crystal; space group; theory; result
CoGe₂Sm; Cmcm; r2SCAN; "Bader partial charge averaged over Sm sites 1.56 e; Bader partial charge averaged over Co sites -0.50 e; Bader partial charge averaged over Ge sites -0.53 e"
In₉SnTe₆; I4/m; r2SCAN+rVV10; "Bader partial charge averaged over In sites 0.44 e; Bader partial charge averaged over Sn sites 0.58 e; Bader partial charge averaged over Te sites -0.76 e"
Rh₅Si₄Sr₂; Fmmm; r2SCAN; "Bader partial charge averaged over Sr sites 1.42 e; Bader partial charge averaged over Rh sites -1.03 e; Bader partial charge averaged over Si sites 0.57 e"
Co₂O₃Rb₂; Pnma; r2SCAN+U; "Bader partial charge averaged over Rb sites 0.83 e; Bader partial charge averaged over Co sites 1.11 e; Bader partial charge averaged over O sites -1.30 e"
Ba4Ag2N; I4/mmm; r2SCAN; "Bader partial charge averaged over Ba sites 1.16 e; Bader partial charge averaged over Ag sites -1.39 e; Bader partial charge averaged over N sites -1.87 e"
Heusler Ag₂InSm; -; r2SCAN; "Bader partial charge averaged over Sm sites 1.49 e; Bader partial charge averaged over Ag sites -0.69 e; Bader partial charge averaged over In sites -0.11 e"
Ir₃Ti₅; P6₃/mcm; r2SCAN; "Bader partial charge averaged over Ti sites 1.31 e; Bader partial charge averaged over Ir sites -2.19 e"
Cu₂Ga₃Pd; Pmc2₁; r2SCAN; "Bader partial charge averaged over Pd sites -0.62 e; Bader partial charge averaged over Cu sites -0.17 e; Bader partial charge averaged over Ga sites 0.32 e"
AgAu₂Mg₂Sc₂Zn; P4̄m2; r2SCAN; "Bader partial charge averaged over Sc sites 1.58 e; Bader partial charge averaged over Mg sites 1.57 e; Bader partial charge averaged over Ag sites -1.15 e; Bader partial charge averaged over Au sites -2.10 e; Bader partial charge averaged over Zn sites -0.94 e"
C₄H₉N₃O₂; P2₁/c; r2SCAN+rVV10; "Bader partial charge averaged over C sites 1.06 e; Bader partial charge averaged over H sites 0.26 e; Bader partial charge averaged over O sites -1.29 e; Bader partial charge averaged over N sites -1.33 e"
Cs₂SSe₂; Cmc2₁; r2SCAN+rVV10; "Bader partial charge averaged over Cs sites 0.78 e; Bader partial charge averaged over Se sites -0.58 e; Bader partial charge averaged over S sites -0.41 e"
As₂PdSn; C2/m; r2SCAN; "Bader partial charge averaged over Pd sites -0.46 e; Bader partial charge averaged over Sn sites 0.71 e; Bader partial charge averaged over As sites -0.13 e"
C₁₂H₁₂FNO₃; P1̄; r2SCAN+rVV10; "Bader partial charge averaged over C sites 0.36 e; Bader partial charge averaged over H sites 0.11 e; Bader partial charge averaged over O sites -1.20 e; Bader partial charge averaged over N sites -1.36 e; Bader partial charge averaged over F sites -0.69 e"
AlNi₆Ti; P4/mmm; r2SCAN; "Bader partial charge averaged over Ti sites 1.46 e; Bader partial charge averaged over Ni sites -0.58 e; Bader partial charge averaged over Al sites 2.02 e"
ZnRe₂O₈ (zinc perrhenate); P3̄m1; r2SCAN+rVV10; "Bader partial charge averaged over Zn sites 1.54 e; Bader partial charge averaged over Re sites 2.98 e; Bader partial charge averaged over O sites -0.94 e"
PtV2Te6; C2/m; r2SCAN+rVV10; "Bader partial charge averaged over Pt sites -0.42 e; Bader partial charge averaged over V sites 1.12 e; Bader partial charge averaged over Te sites -0.30 e"